- InGaZnO4 (R3m) with Ca on 6.25% of the Zn sites (7.7×10²⁰ cm⁻³), crystal with Ga and Zn in separate layers, periodic array of neutral dopants, at the undoped r2SCAN lattice, no spin-orbit coupling: LAK on r2SCAN geometries (remark: not checked against measurements) shift of the valence band maximum on doping, referenced to the host atomic cores -0.040 eV, unfolded spectral weight of the valence band maximum 93 %, percentage contribution of calcium to the valence band maximum (VBM) 0.3 %, dopant-induced CB edge shift (host-core reference) 0.043 eV, CBM spectral weight 98 %, percentage contribution of calcium to the conduction band minimum (CBM) 0.2 %